Calculated properties

r²SCAN+U predicts that Mg$_{2}$NiO$_{4}$ (Imma, #74) has a net magnetization of 0.00 μB/atom.

r²SCAN+U gives Ba$_{5}$Co$_{5}$O$_{13}$Cl (C2/m, #12) a net magnetization of 0.04 μB/atom.